DFT results

Calculations on rhombohedral Mo4Ta (R-3m) with r²SCAN (remark: without LO-TO splitting) yield a top optical phonon of 247 cm⁻¹. With r²SCAN, we obtain for tetragonal CoScZnZr (P4mm) (+3% shear strain between [001] and [100]) a lowest optical phonon at the zone centre (negative if imaginary) of 132.2 cm⁻¹.